Crystal  Method  Distance between the Ta and I atoms of the reacting bond in the first reactant [Å]  Mayer bond index for the Ta-I bond that reacts in the first reactant  net charge on the Ta atom in reactant 1 by Hirshfeld partitioning [e]  H–O bond length (reacting bond, second reactant) [Å]  BO_Mayer(H–O) of the reacting bond in reactant 2
the gas-phase protolysis Ta(CH3O)I4 + CH3OH → Ta(CH3O)2I3 + HI  ωB97X-D3(BJ)  2.64  1.15  0.44  0.96  0.98